Formula  Space group  System  Functional  Remark  Result
wurtzite gallium(III) nitride  -  Ca_Ga-Sn_Ga pair, charge +1, spin 1/2, about C1 symmetry, nucleus: Ca with 5 N at 2.19 to 2.96 Å, part of the defect, 2.24 Å from the atom with the most spin  HSE06  -  quadrupole coupling eQVzz/h of ⁴³Ca -2.94 MHz; field-gradient asymmetry η 0.80; net spin on the atom (in its Voronoi cell) 0.042 electrons; net s spin on the atom (in its PAW sphere) 0.005 electrons; net p spin on the atom (in its PAW sphere) 0.012 electrons; net d spin on the atom (in its PAW sphere) 0.027 electrons
α-Al2O3  R-3c  Ca on Al's site next to Ge on Al's site, charge -1, spin 1/2, about C3 symmetry, nucleus: Ca with 6 O at 2.07 to 2.29 Å, part of the defect, 2.88 Å from the atom with the most spin  r2SCAN on HSE06 geometries  this charge is never the stable one  quadrupole coupling eQVzz/h of ⁴³Ca -5.15 MHz; net spin on the atom (in its Voronoi cell) -0.001 electrons
wurtzite aluminum nitride  -  B_Al-Ca_Al pair, charge +1, spin 1, about C1 symmetry, nucleus: Ca with 5 N at 2.18 to 2.92 Å, part of the defect, 2.92 Å from the atom with the most spin  HSE06  -  quadrupole coupling eQVzz/h of ⁴³Ca -4.13 MHz; field-gradient asymmetry η 0.48; net spin on the atom (in its Voronoi cell) 0.048 electrons; net s spin on the atom (in its PAW sphere) 0.006 electrons; net p spin on the atom (in its PAW sphere) 0.011 electrons; net d spin on the atom (in its PAW sphere) 0.031 electrons